Formula	Space group	System	Theory	Mean width of the phonons, as a share of their frequency, in r2SCAN+U at 300 K [%]	Share of the lattice thermal conductivity that is tunnelling between modes at 300 K by the Boltzmann equation in r2SCAN+U [%]
VMg4O5	R-3m	temperature: 300	Boltzmann equation in r2SCAN+U	0.7	1.93